Computed values

| compound | space group | case | theory | remark | result |
|---|---|---|---|---|---|
| Ni$_{7}$Pt$_{2}$Pd$_{2}$ | C2/m, no. 12 | lattice parameters set to Co$_{2}$Pt$_{2}$Ni$_{7}$ values | GGA-PBEsol | - | mean nearest-neighbor separation 2.472 Å; ⟨d⟩ from the Pd site to its 12 NNs 2.532 Å |
| Ga$_{8}$Si$_{3}$GeO$_{4}$ | C2, no. 5 | biaxially strained by +3% in the (100) plane, cell otherwise fixed | r²SCAN | - | mean nearest-neighbor separation 2.188 Å; shortest center-to-vertex distance in the Ga coordination polyhedron 2.111 Å; longest Ga–X distance (X = first-shell neighbor) 2.138 Å |
| Sn$_{2}$Nb$_{5}$V | P$\bar{4}$m2, no. 115 | biaxially strained by +1.6% in the (100) plane, cell otherwise fixed | r²SCAN | doubtful: the cells may differ in a second way, such as a distortion that only some of them made, so their differences needn't come from the stated change | mean nearest-neighbor separation 2.683 Å; shortest center-to-vertex distance in the Sn coordination polyhedron 2.942 Å; longest Sn–X distance (X = first-shell neighbor) 2.989 Å |
| Au$_{2}$Cr | I4/mmm, no. 139 | +2.4% strain along the [001] axis, no transverse cell relaxation | GGA-PBEsol | - | mean nearest-neighbor separation 2.782 Å; shortest center-to-vertex distance in the Au coordination polyhedron 2.782 Å; longest Au–X distance (X = first-shell neighbor) 2.913 Å |
| Pt5Cu | P-62m | +1.8% shear strain between [0001] and [1-100] | r²SCAN | - | mean nearest-neighbor separation 2.732 Å; shortest center-to-vertex distance in the Pt coordination polyhedron 2.731 Å; longest Pt–X distance (X = first-shell neighbor) 2.811 Å |
| Bi$_{2}$Ge$_{3}$O$_{9}$ | P6$_{3}$/m, no. 176 | biaxially strained by +1.5% in the (0001) plane, cell otherwise fixed | r²SCAN | - | mean nearest-neighbor separation 1.805 Å; shortest center-to-vertex distance in the Ge coordination polyhedron 1.741 Å; longest Ge–X distance (X = first-shell neighbor) 1.781 Å |
| NbMo$_{2}$WO$_{8}$ | P2/m, no. 10 | lattice parameters set to WMo$_{2}$VO$_{8}$ values | r²SCAN | - | mean nearest-neighbor separation 1.939 Å; ⟨d⟩ from the Nb site to its 6 NNs 2.009 Å |
| AgHfSiAs | P4/nmm, no. 129 | lattice parameters set to HfCuSiAs values | GGA-PBEsol | - | mean nearest-neighbor separation 2.611 Å; ⟨d⟩ from the Ag site to its 8 NNs 2.630 Å |
| Ru$_{5}$Cu$_{3}$Ni | Imm2, no. 44 | biaxially strained by +1% in the (001) plane, cell otherwise fixed | r²SCAN | - | mean nearest-neighbor separation 2.574 Å; shortest center-to-vertex distance in the Ru coordination polyhedron 2.567 Å; longest Ru–X distance (X = first-shell neighbor) 2.719 Å |
| ScBi2SeS3Cl | Cm | +1.5% biaxial strain in the (001) plane, other dimensions held | HSE | - | mean nearest-neighbor separation 2.701 Å; shortest center-to-vertex distance in the Cl coordination polyhedron 3.177 Å; longest Cl–X distance (X = first-shell neighbor) 4.218 Å |
| Al$_{3}$AgCo$_{3}$ | I4mm, no. 107 | lattice parameters set to Co$_{3}$AgCu$_{3}$ values | GGA-PBEsol | - | mean nearest-neighbor separation 2.430 Å; ⟨d⟩ from the Al site to its 12 NNs 2.620 Å |
| CoFeTi$_{2}$ | P4/mmm, no. 123 | lattice parameters set to Ti$_{2}$FeIr values | GGA-PBEsol | - | mean nearest-neighbor separation 2.595 Å; ⟨d⟩ from the Co site to its 14 NNs 2.781 Å |
| Ti$_{3}$Te$_{4}$ | P6$_{3}$/m, no. 176 | lattice parameters set to Sb$_{3}$Te$_{4}$ values | r²SCAN | - | mean nearest-neighbor separation 2.803 Å; ⟨d⟩ from the Ti site to its 5 NNs 2.951 Å |
| IrLiRbCl$_{6}$ | P312, no. 149 | lattice parameters set to CsLiIrCl$_{6}$ values | GGA-PBEsol | - | mean nearest-neighbor separation 2.461 Å; ⟨d⟩ from the Rb site to its 6 NNs 3.383 Å |
| AlIn$_{2}$BAs$_{4}$ | Amm2, no. 38 | lattice parameters set to In$_{2}$AlBP$_{4}$ values | r²SCAN | - | mean nearest-neighbor separation 2.249 Å; avg. 1NN shell distance (As site) 2.266 Å |
| Al$_{3}$Sc$_{6}$Cd$_{2}$Mg | C2/m, no. 12 | lattice parameters set to MgCd$_{2}$Sc$_{6}$In$_{3}$ values | r²SCAN | - | mean nearest-neighbor separation 3.035 Å; avg. 1NN shell distance (Al site) 3.225 Å |
| α-UNa$_{2}$O$_{4}$ | - | shear strain of +4.5% between the [100] and [010] directions | r²SCAN | - | mean nearest-neighbor separation 2.118 Å; shortest center-to-vertex distance in the U coordination polyhedron 1.909 Å; longest U–X distance (X = first-shell neighbor) 1.928 Å |
| Cu$_{2}$Rb$_{2}$STe | Amm2, no. 38 | +3% strain along the [010] axis, no transverse cell relaxation | HSE | - | mean nearest-neighbor separation 2.655 Å; shortest center-to-vertex distance in the Te coordination polyhedron 2.456 Å; longest Te–X distance (X = first-shell neighbor) 2.456 Å |
| TaMo$_{2}$WO$_{8}$ | P2/m, no. 10 | shear strain of +1.12% between the [100] and [001] directions | r²SCAN | - | mean nearest-neighbor separation 1.981 Å; shortest center-to-vertex distance in the Ta coordination polyhedron 2.009 Å; longest Ta–X distance (X = first-shell neighbor) 2.022 Å |
| CoFePI | - | 2D sheet, under an in-plane biaxial strain of +2% | r²SCAN | - | mean nearest-neighbor separation 2.240 Å; thickness between the outermost atoms 2.604 Å |
| TiPdGe | Pnma | -1.5% biaxial strain in the (100) plane, other dimensions held | r²SCAN | - | mean nearest-neighbor separation 2.494 Å; shortest center-to-vertex distance in the Ge coordination polyhedron 2.425 Å; longest Ge–X distance (X = first-shell neighbor) 2.772 Å |
| Cr2B3 | Cmcm | +1.2% shear strain between [100] and [001] | r²SCAN | - | mean nearest-neighbor separation 1.904 Å; shortest center-to-vertex distance in the B coordination polyhedron 1.700 Å; longest B–X distance (X = first-shell neighbor) 1.763 Å |
| Ta$_{2}$NaCsO$_{6}$ | Amm2, no. 38 | - | GGA-PBEsol | doubtful | mean nearest-neighbor separation 2.102 Å |
| SnCdAg$_{2}$S$_{4}$ | Ama2, no. 40 | lattice parameters set to Ag$_{2}$ZnSnS$_{4}$ values | r²SCAN | - | mean nearest-neighbor separation 2.415 Å; ⟨d⟩ from the Cd site to its 4 NNs 2.506 Å |
| In$_{4}$Sb$_{3}$PS$_{4}$ | Cm, no. 8 | lattice parameters set to In$_{4}$As$_{3}$PS$_{4}$ values | GGA-PBEsol | - | mean nearest-neighbor separation 2.556 Å; avg. 1NN shell distance (Sb site) 2.776 Å |
| Sr$_{6}$CTeCl$_{6}$ | P4/mmm, no. 123 | lattice parameters set to Ca$_{6}$CTeCl$_{6}$ values | r²SCAN | - | mean nearest-neighbor separation 2.749 Å; avg. 1NN shell distance (Sr site) 2.825 Å |
| Cs2NaLaF6 | I4/m | on the lattice of Rb2NaLaF6 | GGA-PBEsol | - | mean nearest-neighbor separation 2.412 Å; ⟨d⟩ from the Cs site to its 8 NNs 3.111 Å |
| Ge$_{4}$Si$_{5}$C$_{3}$ | P3m1, no. 156 | biaxially strained by +1.6% in the (0001) plane, cell otherwise fixed | r²SCAN | - | mean nearest-neighbor separation 2.087 Å; shortest center-to-vertex distance in the C coordination polyhedron 1.894 Å; longest C–X distance (X = first-shell neighbor) 2.167 Å |
| AuPd$_{2}$Fe | P4/mmm, no. 123 | moments aligned ↑↑↓ | GGA-PBEsol | - | mean nearest-neighbor separation 2.642 Å |
| CO$_{2}$ phase III | - | +2.4% strain along the [100] axis, no transverse cell relaxation | HSE06+D3 | - | mean nearest-neighbor separation 1.162 Å; shortest center-to-vertex distance in the C coordination polyhedron 1.162 Å; longest C–X distance (X = first-shell neighbor) 1.162 Å |
| Fe$_{3}$ScSr$_{2}$O$_{9}$ | P$\bar{3}$m1, no. 164 | lattice parameters set to Sr$_{2}$LaFe$_{3}$O$_{9}$ values | r²SCAN | - | mean nearest-neighbor separation 2.070 Å; ⟨d⟩ from the Sc site to its 12 NNs 2.666 Å |
| Y$_{2}$Sr$_{2}$O$_{2}$S$_{3}$ | C2/m, no. 12 | lattice parameters set to Sr$_{2}$Bi$_{2}$O$_{2}$S$_{3}$ values | r²SCAN | - | mean nearest-neighbor separation 2.396 Å; avg. 1NN shell distance (Y site) 2.062 Å |